Computed values

Hf<sub>2</sub>ZrTiN<sub>4</sub> (space group P3m1)
functional: HSE06 hybrid DFT
DOS within ~0.2 eV of E<sub>F</sub>: 0.236 states/eV per atom

CaLaCo<sub>4</sub>Ge<sub>4</sub> (space group P4/mmm)
functional: r2SCAN-L
DOS within ~0.2 eV of E<sub>F</sub>: 0.696 states/eV per atom

PtPd (space group P-6m2)
functional: DFT (PBEsol)
DOS within ~0.2 eV of E<sub>F</sub>: 2.030 states/eV per atom
avg. Fermi velocity v<sub>F</sub>: 2.864 10⁵ m/s

Zr<sub>3</sub>Pd<sub>2</sub>Al (space group P4/mmm)
functional: r2SCAN meta-GGA
DOS within ~0.2 eV of E<sub>F</sub>: 0.806 states/eV per atom

HfNb<sub>3</sub>C<sub>2</sub>N<sub>2</sub> (space group Cm)
functional: r2SCAN meta-GGA
DOS within ~0.2 eV of E<sub>F</sub>: 0.363 states/eV per atom

Ag5Al3 (space group C2/m), (100) surface, 4.6 Å film
functional: HSE06 hybrid DFT
DOS within ~0.2 eV of E<sub>F</sub>: 0.265 states/eV per atom

PdCuIn<sub>4</sub> (space group I422), (100) slab, 13.2 Å film
functional: r2SCAN meta-GGA
DOS within ~0.2 eV of E<sub>F</sub>: 0.420 states/eV per atom

Zr<sub>2</sub>S<sub>3</sub> (space group C2/m), (010) slab, 16.1 Å film
functional: r2SCAN+SOC
DOS within ~0.2 eV of E<sub>F</sub>: 0.412 states/eV per atom

TaWN<sub>2</sub> (space group Cmc2<sub>1</sub>), (110) slab, 12.2 Å film
functional: HSE06 hybrid DFT
DOS within ~0.2 eV of E<sub>F</sub>: 0.263 states/eV per atom

FeCoPt (space group I4mm)
functional: HSE06 hybrid DFT
DOS within ~0.2 eV of E<sub>F</sub>: 0.349 states/eV per atom
spin polarization around the Fermi energy: -39.87 %
max. atomic spin moment m<sub>s</sub>: 3.368 μB

SrRu<sub>2</sub>Ge<sub>2</sub> (space group Fddd)
functional: HSE06 hybrid DFT
DOS within ~0.2 eV of E<sub>F</sub>: 0.159 states/eV per atom

Mg<sub>2</sub>Pd<sub>4</sub>Sn<sub>3</sub>, (001)-oriented film, about 9 Å thick ({0001} on the underlying hexagonal axes), with Pb for the outermost Sn
functional: MVS
DOS within ~0.2 eV of E<sub>F</sub>: 0.389 states/eV per atom

CaZn<sub>4</sub>Al<sub>2</sub> (space group I4/mmm)
functional: r2SCAN meta-GGA
DOS within ~0.2 eV of E<sub>F</sub>: 0.386 states/eV per atom

TaPd (space group P4/mmm), (110) slab, 9.8 Å film
functional: LDA (VWN)
DOS within ~0.2 eV of E<sub>F</sub>: 0.977 states/eV per atom

CaY<sub>2</sub>Ru (space group P4/mmm), (110) slab, 9.6 Å film
functional: r2SCAN+rVV10
DOS within ~0.2 eV of E<sub>F</sub>: 0.917 states/eV per atom

In<sub>4</sub>SbSe<sub>3</sub> (space group I4/mmm), (100) slab, 14.7 Å film
functional: r2SCAN+D3(BJ)
DOS within ~0.2 eV of E<sub>F</sub>: 0.340 states/eV per atom

Ti<sub>2</sub>NSb (space group P6<sub>3</sub>/mmc)
functional: DFT (PBEsol)
DOS within ~0.2 eV of E<sub>F</sub>: 0.513 states/eV per atom

BaMgAu (space group P4/nmm), (101) slab, 7.9 Å film
functional: HSE06 hybrid DFT
DOS within ~0.2 eV of E<sub>F</sub>: 0.586 states/eV per atom

Hf<sub>2</sub>Au<sub>3</sub> (space group P4/nmm), (100) slab, 7.0 Å film
functional: r2SCAN meta-GGA
DOS within ~0.2 eV of E<sub>F</sub>: 0.547 states/eV per atom

TiTa<sub>2</sub>Ge<sub>6</sub>, (001)-oriented film, about 14 Å thick ({0001} on the underlying hexagonal axes), with Zr for the outermost Ta
functional: r2SCAN meta-GGA
DOS within ~0.2 eV of E<sub>F</sub>: 0.433 states/eV per atom

HfTi5In6 (space group Immm), (001) surface, 6.3 Å film
functional: DFT (PBEsol)
DOS within ~0.2 eV of E<sub>F</sub>: 1.407 states/eV per atom

ScZr<sub>5</sub>Ru<sub>4</sub> (space group P4/mmm), (101) slab, 12.7 Å film
functional: SG4
DOS within ~0.2 eV of E<sub>F</sub>: 0.903 states/eV per atom

Ti<sub>4</sub>Nb<sub>4</sub>Ir (space group I4/mmm)
functional: DFT (PBEsol)
DOS within ~0.2 eV of E<sub>F</sub>: 1.444 states/eV per atom
C11: 245.4 GPa
C12: 109.7 GPa
C13: 134.4 GPa
C33: 221.2 GPa
C44: 26.94 GPa

CrPt<sub>5</sub> (space group P4/mmm), (110) slab, 7.7 Å film
functional: MGGAC
DOS within ~0.2 eV of E<sub>F</sub>: 0.981 states/eV per atom
spin polarization around the Fermi energy: 28.47 %
max. atomic spin moment m<sub>s</sub>: 3.819 μB

IrRh2Pt (space group R-3m), (11-20) surface, 6.8 Å film
functional: HSE12s
DOS within ~0.2 eV of E<sub>F</sub>: 0.802 states/eV per atom

In<sub>3</sub>Se<sub>4</sub> (space group R-3m), 2D sheet, 1 layer
functional: HISS
DOS within ~0.2 eV of E<sub>F</sub>: 0.137 states/eV per atom

Y<sub>2</sub>Cu<sub>2</sub>O<sub>5</sub> (space group C2/m), (100) slab, 17.2 Å film
functional: r2SCAN meta-GGA
DOS within ~0.2 eV of E<sub>F</sub>: 0.289 states/eV per atom

BaPdNiZn (space group R3m), (11-20) surface, 6.5 Å film
functional: DFT (PBEsol)
DOS within ~0.2 eV of E<sub>F</sub>: 0.649 states/eV per atom

TaRhP (space group Pnma), (010) surface, 5.6 Å film
functional: TASK
DOS within ~0.2 eV of E<sub>F</sub>: 0.556 states/eV per atom

alpha-TiPt, (110) slab, 8.2 Å film
functional: r2SCAN+SOC
DOS within ~0.2 eV of E<sub>F</sub>: 0.748 states/eV per atom

MnAl<sub>3</sub>, (100)-oriented film, about 9 Å thick
functional: DFT (PBEsol)
DOS within ~0.2 eV of E<sub>F</sub>: 0.527 states/eV per atom
spin polarization around the Fermi energy: -3.09 %
max. atomic spin moment m<sub>s</sub>: 2.568 μB

Ta5WMo4 (space group P4/mmm), (110) surface, 4.5 Å film
functional: r2SCAN+D3(BJ)
DOS within ~0.2 eV of E<sub>F</sub>: 1.268 states/eV per atom